Simulation summary

When wurtzite GaN with Mg on 25% of the cation sites and W on 8.33% of the cation sites (stress-free, one quasi-random Ga32Mg12W4N48 cell, uniform polarization reversal through the layered hexagonal structure) is calculated with PBEsol (remark: the same calculation in r2SCAN+rVV10 missed its lab check; real films switch at far lower fields), the E$_c$ (intrinsic, max. path slope, forward) is 25.9 MV/cm and the intrinsic coercive field for backward switching, from the steepest slope of the energy path is 23.0 MV/cm.
When Cr at the Hf position in HfZrO$_4$ in Pc (polar orthorhombic phase, Hf and Zr in alternate (001) planes, charge 0, spin 1, about C1 symmetry, nucleus: O with 1 Cr at 1.97 Å, 2 Zr at 2.15 to 2.28 Å and 1 Hf at 2.40 Å, 1.97 Å from the atom with the most spin) is calculated with r2SCAN on HSE06 geometries, the C$_Q$(¹⁷O) is -3.06 MHz and the ∫(ρ↑ − ρ↓) dV over the atom's Voronoi cell is -0.028 electrons.
When the recoil ejection of H from the surface of initially bare Si(100), with buckled dimers (p(2×2)), then modified (added HCl: 5.1 per nm²) (kick along the outward normal to the H atom, which has 1 H-Si bond to the surface and lies 0.81 Å below the highest atom, 1.18 nm² cell at 0 K, one trajectory after a recoil of 3.906 eV) is calculated with r2SCAN molecular dynamics, the atomic-sphere-projected spin magnetic moment of the hydrogen at 83.64 fs into the trajectory is 0.38 μB.
When In at the Pt position in PtAl$_2$ in Fm-3m is calculated with RPBE on r2SCAN geometries (remark: not checked against measurements), the heat of solution of indium (references: bulk In and bulk Pt) is 3.20 eV.
We ran r2SCAN+rVV10 + harmonic transition-state theory on rescaled rev-vdW-DF2 geometries and vibrations on outward diffusion of H at the Mo/Si-terminated tetragonal MoSi$_2$(110) surface (H overlayer of 9.3 nm⁻² (5/cell), least-bound adatom moving from its lowest-energy site at 2.15–4.3 Å depth to its lowest-energy site at ≤ 2.15 Å, the rest remaining on the surface, no tunnelling correction) (remark: not checked against measurements) and found that its log₁₀(k/s⁻¹) at 200 °C is 8.2, its log₁₀(k/s⁻¹) at 300 °C is 9.1 and its log₁₀(k/s⁻¹) at 400 °C is 9.7.
When layered hexagonal (held flat) GaN with Cr on 8.33% of the cation sites (stress-free, one quasi-random Ga44Cr4N48 cell) is calculated with r2SCAN+rVV10, the cell volume normalised by the number of cation sites is 22.10 Å^3, the c/a axial ratio is 1.391 and the overall spin moment of the cell obtained from a parallel-spin initial guess is 12 μB.
We ran RPBE on rescaled r2SCAN geometries on B migration by the interstitial mechanism in Ni2Si in Pnma (remark: not checked against measurements; reaching this path from the most stable site may cost more) and found that its migration barrier for 3D diffusion without ZPE correction is 0.83 eV and its migration energy E$_m$ for three-dimensional diffusion including r2SCAN ZPE is 0.80 eV.
We ran r2SCAN on In2O3 (Ia-3) with Br on 4.17% of the O sites (1.9×10²¹ cm⁻³) (periodic array of neutral dopants, at the undoped r2SCAN lattice, no spin-orbit coupling) (remark: not checked against measurements) and found that its rigid-band Fermi level above the CBM of the pristine host at the same electron density is 1.691 eV and its DOS(E$_F$) of the pristine host under equivalent rigid-band electron doping is 2.4e+21 per eV per cm³.
We ran r2SCAN on H in an interstitial position neighboring N at the O position in rock-salt MgO (charge +1, Cs but nearly C3v symmetry, atom: the defect's N, with 1 H and 6 Mg as neighbours) and found that its single-atom spring constant k$_{max}$ along the stiffest direction with all other atoms clamped is 46.3 eV/Å², its middle eigenvalue of the on-site force-constant matrix with all other atoms held fixed is 9.82 eV/Å² and its on-site IFC (softest axis, other atoms fixed) is 8.12 eV/Å².
When a freestanding 0.68 nm (112) film of NbAs in I4$_1$md (6 atomic layers thick, inequivalent surfaces, Nb-terminated top covered by an ordered hydrogen overlayer at 3.2 atoms nm⁻²) is calculated with r2SCAN (remark: magnetic here, unlike the bulk, perhaps spuriously; functionals differ widely on its moments), the max. site magnetic moment is 0.80 μB, the algebraically smallest magnetic moment on any atom (largest moment defined as positive) is -0.04 μB and the sum of local magnetic moments per 13-atom cell is 2.41 μB.
We ran r2SCAN+rVV10 on Ni(111) with adsorbed MoCl$_5$ and no other surface species or termination layer (not dissociated, surface concentration 1.20E14 cm-2) and found that its deformation energy of the substrate is 0.22 eV, its deformation energy of the adsorbate is 2.38 eV, its adsorbate-surface interaction energy E$_{int}$ at the adsorbed geometry is -7.40 eV, its nonlocal dispersion contribution to the adsorption energy is -0.89 eV, its change in zero-point vibrational energy on adsorption is 0.00 eV and its maximum harmonic frequency of the adsorbate is 359 cm⁻¹.
When an O vacancy with added 2 H (charge +4; 1.7 Å into the amorphous Al2O3 from the interface at the Ga face (0001) of GaN; nearest its centre are O at 1.0 Å, Al at 1.4 Å and H at 2.0 Å) in a stack of Al2O3 on GaN(0001) is calculated with PBEsol on HSE06 geometries (remark: atoms' shifts narrowly missed their lab check; one small model of the interface; the glass has partly ordered; includes a wider rearrangement of the stack; the passivant doesn't stay bonded at the defect), the defect-induced initial-state Al 2p CLS of a single atom at 3.6 Å from the centre of the defect is 1.89 eV, the defect-induced initial-state O 1s CLS of a single atom at 3.7 Å from the centre of the defect is 1.28 eV, the defect-induced initial-state O 1s CLS of a single atom at 3.8 Å from the centre of the defect is 1.21 eV, the defect-induced initial-state Al 2p CLS of a single atom at 3.8 Å from the centre of the defect is 1.41 eV, the defect-induced initial-state Al 2p CLS of a single atom at 3.9 Å from the centre of the defect is 1.45 eV and the defect-induced initial-state O 1s CLS of a single atom at 3.9 Å from the centre of the defect is 1.50 eV.
We ran HISS on F in an interstitial position neighboring Hf at the In position in InGaZnO$_4$ in P2/m (ordered cation arrangement, at the In site with 6 O nearest neighbours, mean distance 2.19 Å, net magnetization 0 μB in charge state +2 and 1 μB in charge state +1) (remark: the same atoms are lower as another defect; a lower electronic state was found; from an extrapolated curve; such values missed their lab check) and found that its Franck–Condon relaxation energy in charge state +1 after a vertical transition from charge state +2 is 4.46 eV and its Huang–Rhys factor in charge state +1, starting from the geometry of charge state +2 is 130.
We ran PBEsol on HSE06 geometries on Hf at the Al position neighboring F at the O position in theta-Al$_2$O$_3$ (charge -1, spin 1/2, on the O site with 3 Al at a mean 1.83 Å and the Al site with 6 O at a mean 1.93 Å, about C1 symmetry, nucleus: Al with 5 O at 1.85 to 2.03 Å, 2.86 Å from the atom with the most spin) (remark: the isotropic part lacks core polarization) and found that its ²⁷Al isotropic hyperfine coupling constant is 248 MHz and its ²⁷Al dipolar hyperfine coupling b (A$_∥$ = a$_{iso}$ + 2b) is 13.1 MHz.
We ran PBEsol ΔSCF on r2SCAN+rVV10 geometries on a surface Ti atom (bonded to 5 N, and to Cl of the adsorbate; 0.1 Å below the adsorbate-free surface's top heavy atom; one of 2 alike) beside the adsorbed product of the step BCl3 → BCl2* + Cl* on bare TiN (100) substrate (coverage = 0.86/nm2) (remark: its lab check passed, but had no case like this; the product may have lower forms) and found that its E$_B$(Ti 2p3/2) − E$_B$(substrate Ti 2p3/2) is 0.05 eV.
When a Si dangling bond (backed by two Si and one Ge, a centre of the Pb family) near the interface of SiO$_2$ on pseudomorphic Si$_{0.75}$Ge$_{0.25}$(001) with the in-plane lattice constant of Si (0.9 Å into the Si0.75Ge0.25 from interface 1, total charge 0, reaction: Si• + H2S → Si-SH + H) is calculated with HSE06 (remark: one path at one site in one model; the bonds that change differ from those named; the released atom ends up bonded, not free; an end point may not be fully relaxed; not checked against measurements), the IS energy referenced to the separated reactants, neutral dangling bond and gas-phase H$_2$S is 0.65 eV, the transition-state energy relative to the isolated neutral dangling bond and gas-phase H$_2$S is 1.08 eV and the final-state energy on the reaction path, measured from the unreacted neutral dangling bond and isolated H$_2$S is 0.23 eV.
When the short-circuited Pt/BaTiO$_3$/Pt heterostructure (tetragonal P4mm film, all layers (001)-oriented) (17 cation layers with BaO termination, fcc Pt coherently strained to the film in-plane, ideal abrupt interfaces, single domain, full Pb substitution of the outermost cation plane at the top interface) is calculated with r2SCAN+rVV10 (remark: not checked against measurements), the difference in electron barrier height averaged over both contacts (upward minus downward polarisation) is -0.36 eV, the areal energy difference ΔE/A (polarised up minus polarised down) is 0.37 J m⁻² and the top-electrode voltage at which both polarization states are equally stable (to first order) is -0.53 V.
We ran RPBE on r2SCAN geometries on Sn diffusing by the vacancy mechanism in HfN in Fm-3m (on the N sublattice, in a pair with one N vacancy) (remark: not checked against measurements; activation energies built on it missed their lab check) and found that its E$_m$ (3D) is 2.79 eV and its E$_{saddle}$,max (solute hops) − E$_{min}$ (solute–vacancy pair) is 2.59 eV.
When an ordered monolayer of the thiol C8H18S (R-SH → RS* + ½ H2, R = octyl) on bare Al(111) (4.15 molecules per nm², 2 per cell) is calculated with BEEF-vdW on rev-vdW-DF2 geometries (remark: not checked against measurements; a thicker slab binds a little more weakly), the reaction energy per molecule relative to the uncoated surface and gas-phase molecules (negative = favorable) is -1.52 eV.
When randomly placed Mg atoms on Rh sites in Rh in Fm-3m (12.0 per 100 lattice sites) is calculated with r2SCAN on PBEsol geometries, the Fermi-level DOS per atom is 1.1 states/(eV atom).
We ran r2SCAN ΔSCF on O at the N position neighboring Hf at the Al position in wurtzite AlN (charge -2, atom: Al with 1 O at 1.88 Å and 3 N at 1.95 to 1.97 Å, 1.9 Å from the defect) (remark: such values missed their lab check, which had only other elements) and found that its Al 2p binding energy shift with respect to the pristine bulk is -1.43 eV, its Al 2p BE shift due to initial-state effects, relative to the perfect lattice is -0.94 eV and its final-state contribution to the Al 2p core-level shift relative to the perfect crystal is -0.49 eV.
When Sc at the Si position neighboring Ga at the Si position in 4H-SiC (4H polytype, charge -1, spin 1/2, on the hexagonal site of Si and the quasi-cubic site of Si, about Cs symmetry, nucleus: C with 2 Si at 1.82 to 1.83 Å, 1 Ga at 2.00 Å and 1 Sc at 2.12 Å, with the most spin) is calculated with r2SCAN on HSE06 geometries, the ∫(ρ↑ − ρ↓) dV over the atom's Voronoi cell is 0.525 electrons.
We ran HSE06 on N at the O position neighboring F at the O position in baddeleyite (ZrO$_2$) (charge -1, spin 1/2, on the O site with 4 Zr at a mean 2.21 Å and the O site with 3 Zr at a mean 2.09 Å, about C1 symmetry, nucleus: O with 4 Zr at 2.14 to 2.30 Å, 2.14 Å from the atom with the most spin) and found that its ¹⁷O Fermi contact term is 0.44 MHz, its anisotropic ¹⁷O hyperfine coupling constant b (A∥ = a + 2b) is -6.43 MHz, its C$_Q$(¹⁷O) is 0.31 MHz, its asymmetry parameter η is 0.66, its ∫(ρ↑ − ρ↓) dV over the atom's Voronoi cell is 0.076 electrons and its PAW-sphere p spin population of the atom is 0.016 electrons.
We ran r2SCAN+rVV10 on Au(100) slab, initially bare, with H surface coverage of 23.8 atoms per square nanometre (A = 1.34 nm² per surface cell) (remark: a rebuilt layer, which a real surface needn't reach; this method missed its lab check on level shifts) and found that its work function (WF) is 5.01 eV and its work function shift with respect to the unmodified surface is -0.11 eV.